{"formula": "Al₉Fe₄", "sg": "#123", "xc": "r²SCAN", "magnetic moment [μB/atom]": 0.00}
{"formula": "Mo4C", "sg": "P2/m", "xc": "r²SCAN", "magnetic moment [μB/atom]": 0.00}